Computed values

hexagonal gallium(III) nitride, Cd_Ga defect, charge 0, spin 1/2, about Cs symmetry, nucleus: Ga with 4 N at 1.91 to 1.95 Å, 4.77 Å from the atom with the most spin, mean of 2 alike; HSE06 (remark: the isotropic part lacks core polarization); ⁶⁹Ga principal hyperfine coupling constant (smallest in magnitude): -11.2 MHz; gallium-69 hyperfine parameter along the principal axis of second-strongest coupling: -13.6 MHz; ⁶⁹Ga A-tensor eigenvalue of largest magnitude: -14.0 MHz